Calculated properties

When the carbon-vacancy pair (C_{N}–v_{N}) in beta-silicon nitride (charge +1, spin 1/2, on the N site with 3 Si at a mean 1.74 Å and the N site with 3 Si at a mean 1.74 Å, about C1 symmetry, nucleus: N with 3 Si at 1.72 to 1.74 Å, 2.8 Å from the atom with the most spin) is calculated with DFT-HSE06 (remark: this charge is never the stable one), the principal ¹⁴N hyperfine value (smallest in size) is 5.18 MHz, the principal ¹⁴N hyperfine value (middle in size) is 5.23 MHz, the principal ¹⁴N hyperfine value (largest in size) is 9.57 MHz and the core-polarization part of the isotropic ¹⁴N hyperfine coupling is -1.24 MHz.